Calculated properties

According to r2SCAN meta-GGA, the (10-10) surface of Mg3BN3 (space group P63/mmc) has an ionization potential (IP) of 3.78 eV.
At the r2SCAN+U level, Cu(NO₃)₂ (010) (space group Cmc2₁, orthorhombic) shows an ionization potential (IP) of 7.87 eV.
At the r2SCAN meta-GGA level, PbMg₇S₈ (110) (space group F4̄3m, cubic) shows an ionization potential (IP) of 5.43 eV.
According to r2SCAN meta-GGA, ordered Ga₀.₂₅Al₀.₇₅N (010) (space group Pmn2₁, orthorhombic) has an ionization potential (IP) of 5.89 eV.